First-principles data

With SevenNet-0 (machine-learned potential), we obtain for BaSbAs (space group No. 11) a G_H of 11.10 GPa, a Young's modulus (Voigt–Reuss–Hill average) of 29.62 GPa, a ν_VRH of 0.334, a longitudinal acoustic velocity (polycrystalline average) of 2.834 km/s, a polycrystalline shear wave velocity of 1.415 km/s and an elastic Debye temperature θ_D of 146.8 K.